Calculated properties

Task: estimate the rev-vdW-DF2//r2SCAN+rVV10 result for the etch step (*O)2SiCl2 + Cl2(g) → (*O)SiCl3 + *OCl (Cl2 breaking the Si-O back bond; once the site has reacted with 1 HCl) on α-cristobalite SiO2(101) with 4.9 single silanols per nm² (1.63 nm² cell) (remark: r2SCAN+rVV10 missed its lab check on barriers; a lower path may exist).
Answer: E(TS) − E(adsorbed reactants) 2.62 eV, E_TS (relative to separated reactants) 2.27 eV, reverse barrier height 1.09 eV and overall E_a (max. rise from any state to a later state) 2.62 eV